Simulation summary

When an O atom (in C10H24N3O3W; bonded to 2 O) of the adsorbed product of the step O-W(NtBu)2(NMe2)* + O3 → O-W(NtBu)2(NMeCH2-OOOH)* (earlier: W(NtBu)2(NMe2)2 binds at O-H and loses NMe2 as HNMe2) on α-cristobalite SiO2(101) with 4.9 single silanols per nm² (coverage 0.61 per nm²) is calculated with r2SCAN ΔSCF on r2SCAN+rVV10 geometries (remark: not checked against measurements; the product may have lower forms), the initial-state part of the O 1s shift (relative to O bonded to 2 O in gaseous O3) is -4.21 eV.